DFT results

At the LDA level, Mg<sub>Cu</sub><sup>0</sup> in CaMg<sub>2</sub>Cu<sub>2</sub> [C2/m, No. 12] (45-atom simulation cell, with respect to the elemental phases) (remark: doubtful: it includes the strain energy of another functional's geometry) shows a defect formation energy of 0.51 eV.

According to PBEsol, Re substituting for Ni (site 1 of 2) in SrNi4O8 [R-3m] (1 in 8) has a density of states within about 0.4 eV of the Fermi level of 0.529 states/eV per atom, a spin polarisation near the Fermi level of 34.40 %, a net spin moment of the cell of 6.478 μB and a largest spin moment on one atom of 1.061 μB.

According to r²SCAN, a (010)-oriented surface of HgSbTeI [Cm, No. 8] (6.4 Å thin film) has an electron affinity of 4.16 eV.

At the vdW-DF2 level, V<sub>Ba</sub><sup>0</sup> (6-fold site) in Ba<sub>2</sub>Mg<sub>2</sub>Sb<sub>2</sub>O [P6<sub>3</sub>/mmc, No. 194] (42-atom simulation cell, with respect to the elemental phases) (remark: doubtful: it includes the strain energy of another functional's geometry) shows a defect formation energy of 4.30 eV.

At the r²SCAN level, Sb<sub>Sn</sub> in Ca<sub>2</sub>SnGeTe<sub>4</sub> [P2/m, No. 10] (1 in every 4 substituted) shows a lattice constant a of 7.822 Å, a lattice constant b of 4.431 Å, a lattice constant c of 7.777 Å, a mean distance from the doped site to its 6 nearest neighbours of 3.166 Å and a change in volume per atom of 0.534 %.

At the HSE06+D3(BJ) level, Se<sub>Br</sub> in ordered ZrBr<sub>1.5</sub>Cl<sub>1.5</sub> [P-62m, No. 189] (1 in every 9 substituted) shows a calculated gap between filled and empty levels of 0.000 eV.

According to HISS, a sheet of ordered GaTe<sub>0.5</sub>S<sub>0.5</sub> (remark: doubtful) has an ionization potential of 5.55 eV.

At the PBEsol level, a (100)-oriented surface of LaHfNbN<sub>3</sub> [P2<sub>1</sub>/m, No. 11] (11.1 Å thin film) shows a density of states within about 0.2 eV of the Fermi level of 0.400 states/eV per atom.